aqueous cleavage of the Si-N bond of the silicon oxynitride cluster model Si(OSiH3)(NH2)2-NHSiH3 by F⁻ with NH4⁺, 1 M pre-complexed etchant, +3 explicit H2O, associative route
functional: r2SCAN-D4/SMD//B3LYP-D4
remark: this method missed its lab check; probably overstates the barrier, as another protonated group would leave first; ωB97M-V's Si-N barriers are far below those from measured etch rates
Gibbs free energy barrier at 25 °C (largest rise from the reactants or any preceding minimum, including off-path minima): 47.6 kJ mol⁻¹
log10 of the Eyring rate constant per bond (s⁻¹) at 25 °C and 1 M preassociated etchant: 4.5

breaking of the In-N bond in a cluster model of InN, In(OH)2(H2O)-NH2, on reaction with HCl in the aqueous phase, with 3 extra waters treated explicitly, 1 mol L⁻¹ preassembled etchant, metal first coordinates the incoming group
functional: ωB97M-V/C-PCM//B3LYP-D4
remark: this method missed its lab check; the metal has fewer neighbors than in many solids, so may react far more easily than its film; the metal may hold too few waters; ωB97M-V's barriers on metals are below measured ones
overall free-energy barrier ΔG‡ (25 °C, largest climb from the reactants or any earlier minimum): 52.4 kJ mol⁻¹
log10 of the Eyring rate constant per bond (s⁻¹) at 25 °C and 1 M preassociated etchant: 3.6

the aqueous cleavage of the Ge-Ge bond of Ge(OH)-Ge at a corner of a ten-atom cage cut from germanium and capped with H, as on a (111) face (a cluster model of germanium) by HF, 3 further explicit waters, etchant at 1 mol/L, an alternative to the lowest path found, direct path with no adduct
functional: PBE0-D3(BJ)/SMD//B3LYP-D4
remark: this method missed its lab check; rough, as a constrained structure stands in for a saddle; ωB97M-V's barriers for Ge and SiGe are far above those from measured etch rates
overall free-energy barrier ΔG‡ (25 °C, largest climb from the reactants or any earlier minimum): 135.6 kJ mol⁻¹

the aqueous cleavage of the Ge-Si bond of GeH2(SiH3)-SiH3 (a cluster model of SiGe) by OH⁻, 6 further explicit waters, etchant at 1 mol/L, direct path with no adduct
functional: PBE0-D3(BJ)/SMD//B3LYP-D4
remark: this method missed its lab check; ωB97M-V's barriers for Ge and SiGe are far above those from measured etch rates
overall free-energy barrier ΔG‡ (25 °C, largest climb from the reactants or any earlier minimum): 121.4 kJ mol⁻¹
per-bond log10 TST rate (rate in s⁻¹) for 1 M etchant at T = 25 °C: -8.5

aqueous-phase attack of the OH⁻ ion that cleaves the Si–N bond of Si(OH)3-NH2 (a cluster representing silicon nitride), 6 additional explicit water molecules, 1 M etchant, associative mechanism
functional: ωB97M-V/C-PCM//B3LYP-D4
remark: this method missed its lab check; ωB97M-V's Si-N barriers are far below those from measured etch rates
overall free-energy barrier ΔG‡ (25 °C, largest climb from the reactants or any earlier minimum): 56.5 kJ mol⁻¹
per-bond log10 TST rate (rate in s⁻¹) for 1 M etchant at T = 25 °C: 2.9

the aqueous cleavage of the Si-O bond of Si(OSiH3)2(OH)-OH (a cluster model of SiO2) by water, 3 further explicit waters, in pure water, associative path
functional: LC-ωPBE-D3(BJ)/SMD//B3LYP-D4
remark: this method missed its lab check
overall free-energy barrier ΔG‡ (25 °C, largest climb from the reactants or any earlier minimum): 89.4 kJ mol⁻¹
lg(k/s⁻¹) per bond from Eyring theory in pure H2O at 25 °C: -2.9